Calculated properties

Mo2B3(131) slab (space group Cmcm), B termination above MoB, B and Mo by r2SCAN -> tensile surface stress τ averaged over in-plane directions 5.4 N/m
Cu2InAlSe4(101) slab (space group I-4), Se termination above In, Se and Al, from the bulk band edges by HSE06 -> conduction band minimum below the vacuum level 4.35 eV